Simulation summary

Compound	Space group	Functional	Formation energy per atom [eV/atom]
triclinic Cu5Li2Si4O14	No. 2	HSE06	-1.97
rhombohedral YKO2	No. 166	r2SCAN	-3.02